Computed values

[rev-vdW-DF2//r2SCAN+rVV10] F adsorbed on clean Si(100)-p(2×2) with tilted dimers, 3.4 atoms/nm², removal of one surface atom as SiF(g), 1.18 nm² cell (remark: not checked against measurements; an upper bound): removal energy of the most easily removed site found, with surface species providing any ligands = 5.58 eV
[r2SCAN+rVV10] S-covered Al(110) at a coverage of 2.2 S atoms/nm², starting from the clean surface, removal of one surface atom as Al(g), 0.90 nm² cell (remark: not checked against measurements; an upper bound): removal energy of the most easily removed site found, with surface species providing any ligands = 3.84 eV
[RPBE//r2SCAN+rVV10] GaN(10-10) (initially clean) + 3.0 HCl(ads) per nm², removal of one surface atom as GaCl3(g), 0.99 nm² cell (remark: not checked against measurements; an upper bound): removal energy of the most easily removed site found, with surface species providing any ligands = 4.78 eV
[rev-vdW-DF2//r2SCAN+rVV10] initially bare amorphous InGaZnO4, after adsorbing 12.0 HF per nm², removal of one surface atom as InF3(g), 1.16 nm² cell (remark: not checked against measurements; a rebuilt layer, which a real surface needn't reach; an upper bound; one patch of a glass that a learned potential made): removal energy of the most easily removed site found, with surface species providing any ligands = 3.96 eV
[rev-vdW-DF2//r2SCAN+rVV10] F-covered Cu(111) at a coverage of 6.1 F atoms/nm², starting from the clean surface, removal of one surface atom as CuF(g), 0.66 nm² cell (remark: not checked against measurements; an upper bound): removal energy of the most easily removed site found, with surface species providing any ligands = 3.64 eV
[RPBE//r2SCAN+rVV10] O-precovered Mo(110) (θ_O = 0.5 ML, 2×1, threefold hollows) after F adsorption to a coverage of 7.2 nm⁻², removal of one surface atom as MoOF4(g), 1.12 nm² cell (remark: not checked against measurements; a rebuilt layer, which a real surface needn't reach; an upper bound): removal energy of the most easily removed site found, with surface species providing any ligands = 2.63 eV
[rev-vdW-DF2//r2SCAN+rVV10] 4H-SiC(0001), with one H on each top Si atom, after adsorbing 6.1 HCl per nm², removal of one surface atom as SiCl4(g), 0.98 nm² cell (remark: not checked against measurements; a rebuilt layer, which a real surface needn't reach; an upper bound; on the hexagonally stacked one of this polytype's two terraces): removal energy of the most easily removed site found, with surface species providing any ligands = 1.39 eV
[rev-vdW-DF2//r2SCAN+rVV10] initially bare Si0.5Ge0.5(100), with buckled dimers (p(2×2)), after adsorbing 8.2 F per nm², removal of one surface atom as SiF3(g), 1.23 nm² cell (remark: not checked against measurements; a rebuilt layer, which a real surface needn't reach; an upper bound; one random arrangement of the alloy): removal energy of the most easily removed site found, with surface species providing any ligands = 2.84 eV
[RPBE//r2SCAN+rVV10] O-covered Pt(111) at a coverage of 22.5 O atoms/nm², starting from the clean surface, removal of one surface atom as Pt(g), 0.80 nm² cell (remark: not checked against measurements; a rebuilt layer, which a real surface needn't reach; an upper bound): removal energy of the most easily removed site found, with surface species providing any ligands = 4.46 eV
[RPBE//r2SCAN+rVV10] initially clean InP(110) after adsorption of 2.7 Cl atoms per nm², removal of one surface atom as InCl(g), 1.47 nm² cell (remark: not checked against measurements; a rebuilt layer, which a real surface needn't reach; an upper bound): removal energy of the most easily removed site found, with surface species providing any ligands = 1.28 eV
[r2SCAN+rVV10] HBr-covered Ge(100), 6.3 molecules/nm² adsorbed on the clean p(2×2) buckled-dimer reconstruction, removal of one surface atom as GeBr2(g), 1.28 nm² cell (remark: not checked against measurements; a rebuilt layer, which a real surface needn't reach; an upper bound): removal energy of the most easily removed site found, with surface species providing any ligands = 1.91 eV
[rev-vdW-DF2//r2SCAN+rVV10] hydroxylated anatase TiO2(001) (4.7 nm⁻² terminal OH) with 3.1 nm⁻² adsorbed HCl, removal of one surface atom as H2O(g), 1.28 nm² cell (remark: not checked against measurements; an upper bound): removal energy of the most easily removed site found, with surface species providing any ligands = 1.18 eV